DFT results

A Cl atom (bonded to Ti, and to Al of the surface; one of 2 alike) of intact adsorbed TiCl4 on clean a-Al2O3 slab (0.90 nm⁻² coverage) was studied in PBEsol ΔSCF on r2SCAN+rVV10 geometries (remark: not checked against measurements; one small patch, and a learned potential made the glass; at best metastable, as a reacted form is lower), where its Cl 2p3/2 binding energy minus that of Cl bonded to Ti in gaseous TiCl4 equals -0.74 eV.
Within RPBE ΔSCF on r2SCAN+rVV10 geometries, a Cl atom (in Cl2Mo; bonded to Mo) of reacted MoCl5 (split into Cl2Mo (on Ta) and 3 × Cl (on Ta)) on bare θ-TaN(0001), ending in Ta (coverage 1.12 per nm²) (remark: not checked against measurements; the surface is metastable, as it has a lower form; other products may be lower) is found to have a BE(Cl 2p3/2) + Φ(adsorbate-free surface) − BE(Cl 2p3/2, Cl bonded to H in HCl gas) of -4.50 eV.
A Cl atom (in Cl3Si; bonded to Si; one of 2 alike) of reacted SiCl4 (split into Cl3Si (on Hf and O) and Cl (on Hf)) on bare m-HfO2(001) surface (0.95 nm⁻² coverage) was studied in r2SCAN ΔSCF on r2SCAN+rVV10 geometries (remark: not checked against measurements; the surface is metastable, as it has a lower form; includes a rearrangement of the slab; other products may be lower), where its Cl 2p3/2 binding energy minus that of Cl bonded to Si in gaseous SiCl4 equals -0.69 eV, its Cl 2p3/2 CLS in the initial-state approximation, relative to Cl bonded to Si in isolated SiCl4 molecules equals 0.25 eV and its screening contribution to the Cl 2p3/2 binding energy shift with respect to Cl bound to Si in gaseous SiCl4 equals -0.94 eV.
Within RPBE ΔSCF on r2SCAN+rVV10 geometries, a Cl atom (bonded to Mo, and to 3 Ta of the surface; one of 4 alike) of intact adsorbed MoCl5 on bare Ta(110) (coverage 0.81 per nm²) (remark: not checked against measurements; at best metastable, as a reacted form is lower) is found to have a BE(Cl 2p3/2) + Φ(adsorbate-free surface) − BE(Cl 2p3/2, Cl bonded to H in HCl gas) of -2.73 eV.
A Cl atom (in Cl4Ta; bonded to Ta, and to Ir of the surface; Cl-Ta 2.79 Å, Cl-surface Ir 2.37 Å) of reacted TaCl5 (split into Cl4Ta (on Ir and O) and Cl (on Ir)) on (2×2)-O_fcc/Ir(111) at θ_O = 0.25 (0.98 nm⁻² coverage) was studied in RPBE ΔSCF on r2SCAN+rVV10 geometries (remark: not checked against measurements; other products may be lower), where its ΔEB(Cl 2p3/2) + Φ(adsorbate-free surface), relative to the average over 5 Cl bonded to Ta in gaseous TaCl5 equals -2.72 eV.
A Cl atom (bonded to Si, and to Al of the surface; one of 2 alike) of intact adsorbed SiH2Cl2 on F/AlN(0001) at θ = 0.75 F per surface Al (1.00 nm⁻² coverage) was studied in PBEsol ΔSCF on r2SCAN+rVV10 geometries (remark: not checked against measurements; the slab has an unscreened polarization field; at best metastable, as a reacted form is lower; a bond of the surface opens), where its Cl 2p3/2 binding energy minus that of Cl bonded to Si in gaseous SiH2Cl2 equals 0.32 eV.
Within PBEsol ΔSCF on r2SCAN+rVV10 geometries, a Cl atom (bonded to Si; accepting an H bond from O) of intact adsorbed SiHCl3 on hydroxylated (0001) slab of wurtzite ZnO (bridging OH: 5.6 nm⁻²) (0.92 nm⁻² coverage) (remark: not checked against measurements; the slab has an unscreened polarization field; at best metastable, as a reacted form is lower; a bond of the surface opens) is found to have a Cl 2p3/2 binding energy minus that of Cl bonded to Si in gaseous SiHCl3 of -4.38 eV.
A Cl atom (bonded to Zr; one of 4 alike) of intact adsorbed ZrCl4 on β-Si3N4(0001):F,NH (6.0 and 6.0 nm⁻²) (0.67 nm⁻² coverage) was studied in HSE06 ΔSCF on r2SCAN+rVV10 geometries (remark: not checked against measurements), where its Cl 2p3/2 binding energy minus that of Cl bonded to Zr in gaseous ZrCl4 equals -1.40 eV.